CO2* → CO* + O* on Mo(110) with 6.2 × 10¹⁴ O atoms/cm² present beforehand, simulation cell of 1.12 nm² in the surface plane by optB88-vdW//rev-vdW-DF2 (remark: the same calculation in rev-vdW-DF2 missed its lab check on clean surfaces' barriers; the layer rearranges into a higher form than its reference, and a lower one may exist) -> Ea from the adsorbed reactant 0.29 eV, Ea of the reverse step, with the products adsorbed apart as the reference 1.84 eV, transition-state destabilization relative to the clean surface, both energies referenced to the gas (positive = less stable) 0.70 eV
the reaction Ni(iPr-dad)2* → Ni(CH3CH(CH2)NCHCHNCH(CH3)CH3)(iPr-dad)* + H* on Ni-terminated δ-Ni2Si(100) (axes b < a < c), iPr-dad: 1,4-diisopropyl-1,4-diazabutadiene by optB88-vdW//rev-vdW-DF2 (remark: the same calculation in rev-vdW-DF2 missed its lab check; the barrier may be too low, as DFT didn't follow the whole path) -> Ea from the adsorbed reactant 1.01 eV, transition-state energy relative to the gas-phase reactant -1.31 eV
the reaction CH2CHCH2* → CH2CHCH* + H* on Ru(0001) by r2SCAN+rVV10//rev-vdW-DF2 (remark: the same calculation in rev-vdW-DF2 missed its lab check) -> Ea from the adsorbed reactant 0.27 eV
NH3* dissociation to NH2* + H* over the Ru/Si-terminated CsCl-type RuSi(110) slab by r2SCAN+rVV10//rev-vdW-DF2 (remark: the same calculation in rev-vdW-DF2 missed its lab check) -> Ea from the adsorbed reactant 1.62 eV, transition-state energy relative to the gas-phase reactant 0.52 eV